Calculated properties

gaseous BMe(tBu), name: (tert-butyl)(methyl)boron by ωB97M-V//ωB97X-D3(BJ) (remark: not checked against measurements) -> ionization energy (adiabatic) 5.64 eV
gaseous PtCp2, name: bis(cyclopentadienyl)platinum by r2SCAN-D4//ωB97X-D3(BJ) -> ionization energy (adiabatic) 5.96 eV
gaseous La(OAc)3, name: tris(acetato)lanthanum by B2GP-PLYP-D3(BJ)//ωB97X-D3(BJ) (remark: not checked against measurements) -> IE_ad (rearranged cation structure) 9.49 eV
gaseous Ga(OH)(Me-amd), name: (N,N'-dimethylacetamidinato)(hydroxo)gallium by ωB97M-V//ωB97X-D3(BJ) (remark: not checked against measurements) -> ionization energy (adiabatic) 5.72 eV
gaseous AlMe2(NC4H8), name: dimethyl(pyrrolidino)aluminium by B2GP-PLYP-D3(BJ)//ωB97X-D3(BJ) (remark: not checked against measurements) -> ionization energy (adiabatic) 7.44 eV
gaseous Hf(allyl)(NMe2)2, name: (allyl)bis(dimethylamido)hafnium by ωB97M-V//ωB97X-D3(BJ) (remark: not checked against measurements) -> ionization energy (adiabatic) 5.35 eV
gaseous Co(SiH3)(CO), name: carbonyl(silyl)cobalt by B2GP-PLYP-D3(BJ)//ωB97X-D3(BJ) (remark: not checked against measurements) -> IE_ad (rearranged cation structure) 7.70 eV
gaseous Cr(C2Me2)(CO)3, name: (2-butyne)tricarbonylchromium by ωB97M-V//ωB97X-D3(BJ) (remark: not checked against measurements; a ground state's spin is unsure) -> ionization energy (adiabatic) 6.12 eV
gaseous AsH2(NiPr2), name: (diisopropylamino)arsine by B2GP-PLYP-D3(BJ)//ωB97X-D3(BJ) (remark: not checked against measurements; the ion is at best metastable) -> ionization energy (adiabatic) 7.30 eV, adiabatic electron affinity Eea -0.63 eV, vertical photodetachment energy of the anion 1.20 eV
gaseous V(tBu)Cl2, name: (tert-butyl)dichlorovanadium by ωB97M-V//ωB97X-D3(BJ) (remark: not checked against measurements) -> ionization energy (adiabatic) 7.93 eV
gaseous La(NH2)(NMe2), name: amido(dimethylamido)lanthanum by ωB97M-V//ωB97X-D3(BJ) (remark: not checked against measurements) -> ionization energy (adiabatic) 4.62 eV
gaseous Pd(NH2)(hfac), name: amido(hexafluoroacetylacetonato)palladium by B2GP-PLYP-D3(BJ)//ωB97X-D3(BJ) (remark: not checked against measurements) -> ionization energy (adiabatic) 8.49 eV, vertical first electron affinity 1.90 eV, adiabatic electron affinity Eea 2.38 eV, vertical photodetachment energy of the anion 3.26 eV
gaseous WOCl4(AsH3), name: (arsine)tetrachlorooxotungsten by CCSD(T)//ωB97X-D3(BJ) (remark: not checked against measurements; DFT may falsely share the charge between the ion's pieces) -> first adiabatic ionization energy (cation fragmented but still loosely held together) 9.26 eV
gaseous PdCp(OH), name: (cyclopentadienyl)(hydroxo)palladium by CCSD(T)//ωB97X-D3(BJ) (remark: not checked against measurements; a ground state's spin is unsure) -> ionization energy (adiabatic) 7.30 eV, vertical first electron affinity 1.43 eV, adiabatic electron affinity Eea 1.90 eV
gaseous Te(NH2)(NEt2), name: amido(diethylamido)tellurium by B2GP-PLYP-D3(BJ)//ωB97X-D3(BJ) (remark: not checked against measurements; the ion is at best metastable) -> ionization energy (adiabatic) 7.00 eV
gaseous PtCl(PMe3), name: chloro(trimethylphosphine)platinum by ωB97M-V//ωB97X-D3(BJ) (remark: not checked against measurements) -> ionization energy (adiabatic) 7.62 eV